WMoO6 (P21), +0.75% uniaxial strain along [100] by HSE06@PBE (remark: doubtful: the cells may differ in a second way, such as a distortion that only some of them made, so their differences needn't come from the stated change) => computed smallest direct gap 3.045 eV
LuScO2Cl2 (P4mm) by PBE+D3(BJ) => computed smallest direct gap 4.239 eV
TeMoO6 (P4/mbm), at 20 GPa by GLLB-SC => computed smallest direct gap 2.164 eV
Ga3AlSb3As (No. 38), (001) biaxial strain, ε = +1.2% by DFT-r2SCAN => computed smallest direct gap 0.180 eV